Simulation summary

compound, symmetry, method, nearest neighbours (Y–C) [Å], nearest neighbours (Y–S) [Å], nearest neighbours (Y–Se) [Å]
Y6C3SeS2, C2/m, r2SCAN meta-GGA, 2.50, 2.83, 2.88